DFT results

PBEsol ΔSCF on r²SCAN+rVV10 geometries predicts that a Cl atom (in Cl3H2Hf2O3; bonded to Hf; accepting an H bond from O; one of 3 alike) of the adsorbed product of the step Hf-O-H* + HfCl4 → Hf-O-HfCl3* + HCl (earlier: HfCl4 binds at O-H and loses Cl as HCl, then H2O replaces the grafted group's Cl with OH, releasing HCl (three times)) on α-cristobalite SiO2(101) with 4.9 single silanols per nm² (coverage 0.61 per nm²) (remark: its lab check passed, but had no case like this; the product may have lower forms) has a Cl 2p3/2 BE (vs. E_vac of the adsorbate-free surface, one-point calibration to experiment) of 204.71 eV. r²SCAN ΔSCF on r²SCAN+rVV10 geometries predicts that a Cl atom (bonded to Al; accepting 2 H bonds from O) of intact adsorbed AlMe2Cl on hydroxylated α-Al2O3(0001) termination with 15.3 μ-OH/nm² (coverage 0.73 per nm²) (remark: its lab check passed, but had no case like this) has a Cl 2p3/2 BE (vs. E_vac of the adsorbate-free surface, one-point calibration to experiment) of 202.75 eV. PBEsol ΔSCF on r²SCAN+rVV10 geometries gives a Cl atom (bonded to B, and to Ru of the surface; one of 3 alike) of intact adsorbed BCl3 on bare (0001)-oriented ruthenium surface (coverage 0.99 per nm²) (remark: its lab check passed, but had no case like this; at best metastable, as a reacted form is lower) a Cl 2p3/2 core-level binding energy relative to E_F (calibrated against one experimental peak) of 199.30 eV. RPBE ΔSCF on r²SCAN+rVV10 geometries predicts that a Cl atom (bonded to 3 Ir of the surface) of reacted WOCl4 (split into Cl3OW (on Ir) and Cl (on Ir)) on bare (111)-oriented iridium surface (coverage 0.98 per nm²) (remark: its lab check passed, but had no case like this; other products may be lower) has a Cl 2p3/2 core-level binding energy relative to E_F (calibrated against one experimental peak) of 198.80 eV. r²SCAN ΔSCF on r²SCAN+rVV10 geometries predicts that a Cl atom (bonded to Al, and to Ga of the surface) of intact adsorbed AlCl3 on amorphous InGaZnO4 with a surface OH density of 6.9 nm⁻² (coverage 0.86 per nm²) (remark: its lab check passed, but had no case like this; one small patch, and a learned potential made the glass; the surface is metastable, as it has a lower form; a bond of the surface opens) has a Cl 2p3/2 BE (vs. E_vac of the adsorbate-free surface, one-point calibration to experiment) of 204.04 eV. PBEsol ΔSCF on r²SCAN+rVV10 geometries gives a Cl atom (in Cl4Mo; bonded to Mo) of the adsorbed product of the step O-H* + MoCl5 → O-MoCl4* + HCl on hydroxylated (-111) face of monoclinic-phase HfO2 bearing 2.3 terminal and 2.3 bridging OH groups per square nanometer (coverage 0.76 per nm²) (remark: its lab check passed, but had no case like this; the product may have lower forms) a Cl 2p3/2 BE (vs. E_vac of the adsorbate-free surface, one-point calibration to experiment) of 203.35 eV. RPBE ΔSCF on r²SCAN+rVV10 geometries gives a Cl atom (bonded to 3 W of the surface) of the adsorbed product of the step SiH2Cl2 → SiH2Cl* + Cl* on bare (110)-oriented tungsten surface (coverage 0.88 per nm²) (remark: its lab check passed, but had no case like this; the product may have lower forms) a Cl 2p3/2 core-level binding energy relative to E_F (calibrated against one experimental peak) of 199.66 eV. PBEsol ΔSCF on r²SCAN+rVV10 geometries predicts that a Cl atom (in Cl2H2NZr; bonded to Zr; accepting an H bond from N; Cl-Zr 2.56 Å) of the adsorbed product of the step N-ZrCl3* + NH3 → N-ZrCl2(NH2)* + HCl (earlier: ZrCl4 binds at N-H and loses Cl as HCl) on β-Si3N4(0001) with 6.0 NH2 and 6.0 NH per nm² (coverage 0.67 per nm²) (remark: its lab check passed, but had no case like this; the product may have lower forms) has a Cl 2p3/2 BE (vs. E_vac of the adsorbate-free surface, one-point calibration to experiment) of 201.69 eV. PBEsol ΔSCF on r²SCAN+rVV10 geometries gives a Cl atom (bonded to 3 Mo of the surface; one of 3 alike) of reacted GaCl3 (split into Ga (on Mo) and 3 × Cl (on Mo)) on bare (110)-oriented molybdenum surface (coverage 0.89 per nm²) (remark: its lab check passed, but had no case like this; other products may be lower) a Cl 2p3/2 core-level binding energy relative to E_F (calibrated against one experimental peak) of 199.42 eV. r²SCAN ΔSCF on r²SCAN+rVV10 geometries predicts that a Cl atom (in Cl3OW; bonded to W, and to Al and 2 Ru of the surface) of reacted WOCl4 (split into Cl3OW (on Al and Ru) and Cl (on Al and Ru)) on clean RuAl(110) (coverage 1.00 per nm²) (remark: its lab check passed, but had no case like this; other products may be lower) has a Cl 2p3/2 core-level binding energy relative to E_F (calibrated against one experimental peak) of 198.94 eV. PBEsol ΔSCF on r²SCAN+rVV10 geometries predicts that a Cl atom (bonded to W, and to Si of the surface; one of 2 alike) of intact adsorbed WOCl4 on pristine NiSi(010) in the Pnma setting with b as the smallest lattice parameter (coverage 0.89 per nm²) (remark: its lab check passed, but had no case like this; the thin slab distorts; the surface is metastable, as it has a lower form; at best metastable, as a reacted form is lower) has a Cl 2p3/2 core-level binding energy relative to E_F (calibrated against one experimental peak) of 199.19 eV. PBEsol ΔSCF on r²SCAN+rVV10 geometries gives a surface Cl atom (bonded to Zr of the adsorbate; 0.2 Å above the adsorbate-free surface's top heavy atom) beside reacted Zr(NMe2)4 (split into C6H18ClN3Zr (with Cl from the slab, with no bond to the surface) and C2H6N (on Si)) on (2×1)-reconstructed Si(100) surface with each dimer atom capped by one Cl (coverage 0.85 per nm²) (remark: its lab check passed, but had no case like this; other products may be lower) a Cl 2p3/2 BE (vs. E_vac of the adsorbate-free surface, one-point calibration to experiment) of 203.36 eV. PBEsol ΔSCF on r²SCAN+rVV10 geometries gives a Cl atom (in Cl2Si; bonded to Si, and to Rh of the surface; one of 2 alike) of reacted Si2Cl6 (split into 2 × Cl2Si (on Rh) and 2 × Cl (on Rh)) on bare (111)-oriented rhodium surface (coverage 1.01 per nm²) (remark: its lab check passed, but had no case like this; other products may be lower) a Cl 2p3/2 core-level binding energy relative to E_F (calibrated against one experimental peak) of 198.82 eV. r²SCAN ΔSCF on r²SCAN+rVV10 geometries predicts that a Cl atom (bonded to 2 Zr of the surface) of reacted SiHCl3 (split into Cl2HSi (on O and Zr) and Cl (on Zr)) on pristine monoclinic ZrO2(-111) (coverage 0.75 per nm²) (remark: its lab check passed, but had no case like this; other products may be lower) has a Cl 2p3/2 BE (vs. E_vac of the adsorbate-free surface, one-point calibration to experiment) of 203.33 eV. PBEsol ΔSCF on r²SCAN+rVV10 geometries predicts that a Cl atom (bonded to Si; one of 3 alike) of gaseous trichloro(propyl)silane (Si(nPr)Cl3) (isolated molecule) has an E_B(Cl 2p3/2) (E_vac = 0, calibrated to one experimental line) of 206.13 eV and a Cl 2p3/2 core-electron binding energy shift (ΔCEBE) relative to Cl bound to H in an isolated HCl molecule of -1.26 eV.